Simulation summary

- MeCHO adsorbed on TiN(111), with a full layer of NH in the places of the next N, coverage 1.08 per nm², intact: r²SCAN+rVV10 (remark: an idealized termination) shortest nonbonded distance from adsorbate O to surface H 2.39 Å, largest change in C-O bond length on adsorption 0.005 Å, largest change in C-H bond length on adsorption 0.004 Å, largest change in C-C bond length on adsorption -0.003 Å
- amorphous In-Ga-Zn oxide (In:Ga:Zn = 1:1:4), O atom (bonded to 4 Zn; 3.64 Å from the defect) at an O vacancy holding one H (charge +1; as H on metal; the missing O was bonded to 1 Ga and 2 Zn; nearest metals Zn at 1.9 Å, Ga at 1.9 Å, Zn at 2.3 Å, Zn at 3.5 Å and In at 3.6 Å): HSE06 on r²SCAN geometries (remark: such values missed their lab check; a learned potential made the glass; the sign means little, as η is near 1) quadrupole coupling C_Q of ¹⁷O 2.34 MHz
- RP-phase Sr5Ti4O13, (001) film at -1% biaxial strain, space group Ccce, the ideal Ruddlesden-Popper cell's axes a ≤ b, single domain at 0 K and fixed strain: r²SCAN+rVV10 with PBEsol's Born charges and ε∞ (remark: this method missed its lab check) mean static permittivity 116, static permittivity normal to the film 57.0, static permittivity along a 145, static permittivity along b 145, static permittivity along c 57.0
- aqueous Si(OSiH3)2Cl-OSiH3 + F⁻ reaction (Si–O cleavage, SiO2 cluster model), 3 further explicit waters, etchant at 1 mol/L, associative path: LC-ωPBE-D3(BJ)/SMD//B3LYP-D4 (remark: this method missed its lab check; a lower path may exist) Gibbs energy barrier at 25 °C (largest rise from the reactants or any minimum reached first) 98.3 kJ/mol, log10 of the Eyring rate per bond in s⁻¹ (25 °C, 1 mol/L of etchant) -4.4
- O-vacancy defect near the interface of an amorphous HfO2 film on amorphous InGa3Zn2O8, 1.0 Å into the amorphous HfO2 from interface 1, total charge 0, reaction: the O vacancy + H2 → 2 H on its cations: hybrid DFT (HSE06) (remark: one path at one site in one model; the H2 is bound to the site; an end point may not be fully relaxed; more than one step, with one saddle converged; not checked against measurements) energy of the transition state relative to the neutral site alone and H2 in the gas 0.19 eV
- CH3C(CH2)NC on Ni/Si-terminated NiSi(111) with 13.0 preadsorbed Si atoms per nm², 1.16 nm² cell: optB88-vdW//rev-vdW-DF2 (remark: the same calculation in rev-vdW-DF2 missed its lab check on clean surfaces; the surface itself rearranges) formation energy (against CH4(g), NH3(g) and H2(g)) 4.52 eV, change in adsorption energy from the clean surface (positive if weaker) 0.53 eV
- amorphous In-Ga-Zn-O (In:Ga:Zn = 10:1:1), O atom (bonded to 3 In; 3.55 Å from the defect) at an O vacancy holding one H (charge -1; as H on metal; the missing O was bonded to 3 In; nearest metals In at 2.1 Å, In at 2.2 Å, In at 2.4 Å, Ga at 2.9 Å and In at 3.5 Å): HSE06 on r²SCAN geometries (remark: such values missed their lab check; a learned potential made the glass; it may ionize in a larger cell; metals trap two of the electrons, and in HSE06 such forms are almost never as stable as charge +1; includes a lasting rearrangement of the glass) quadrupole coupling C_Q of ¹⁷O 5.51 MHz
- disordered RuO2 on Ru(0001) with an OH density of 3.8 nm⁻² (ruthenium native-oxide model), reaction H2 → H* + H*, 1.57 nm² cell: r²SCAN+rVV10 (remark: not checked against measurements; one patch of a glass that a learned potential made) reaction energy (from the separated reactants to the adsorbed products) -0.72 eV
- attack of OH⁻, accompanied by N(CH3)4⁺, that cleaves the Si–O bond of Si(OH)F2-OSiH3 (a molecular model of SiO2) in water, 3 further explicit waters, etchant at 1 mol/L, its parts already together, associative path: r²SCAN-D4/SMD//B3LYP-D4 (remark: this method missed its lab check) Gibbs energy of the reactant complex relative to the separated reactants (25 °C) -43.5 kJ/mol, Gibbs energy of the first transition state relative to the separated reactants (Si-O forms and 2 H transfers, 25 °C) 6.0 kJ/mol, Gibbs energy of the intermediate relative to the separated reactants (adduct, 25 °C) -57.0 kJ/mol, Gibbs energy of the second transition state relative to the separated reactants (Si-O breaks, 25 °C) -10.6 kJ/mol, Gibbs energy of the product complex relative to the separated reactants (25 °C) -42.3 kJ/mol
- an O vacancy near the interface of amorphous Al2O3 on bixbyite In2O3(001), 1.1 Å into the amorphous Al2O3 from interface 2, total charge +1, reaction: H in the O vacancy → the vacancy + H on a nearby anion: HSE06 + transition-state theory with a kT/h prefactor (remark: one path at one site in one model; an end point may not be fully relaxed; more than one step, with one saddle converged; the products have a lower arrangement; not checked against measurements) log10 of the zero-point-corrected reverse rate per second (at 125 °C) 1.7, log10 of the zero-point-corrected reverse rate per second (at 400 °C) 6.5
- one Cr atom on a free-standing 1H-MoS2 sheet with an O impurity on one S site of the upper surface: r²SCAN+rVV10 (remark: this method missed its lab check) binding energy (at its deepest site, against the free atom, positive if bound) 1.53 eV, energy relative to bulk Cr (at its deepest site) 2.22 eV, energy relative to an adatom on the pristine sheet (at its deepest site) -0.16 eV
- amorphous Ga-Zn-O with Ga:Zn = 1:5, Zn atom (with a share of the trapped electrons; neighbours O at 1.95 and 2.11 Å; H at 2.01 Å; nearest metal Ga at 2.39 Å; 1.44 Å from the defect) at an O vacancy holding one H (charge -1; as H on metal; the missing O was bonded to 1 Ga and 3 Zn; nearest metals Zn at 1.4 Å, Zn at 1.9 Å, Zn at 2.0 Å, Ga at 2.3 Å and Zn at 3.3 Å): DFT (r2SCAN) (remark: such values missed their lab check; a learned potential made the glass; it may ionize in a larger cell; metals trap two of the electrons, and in HSE06 such forms are almost never as stable as charge +1) quadrupole coupling C_Q of ⁶⁷Zn -37.5 MHz, field-gradient asymmetry η 0.27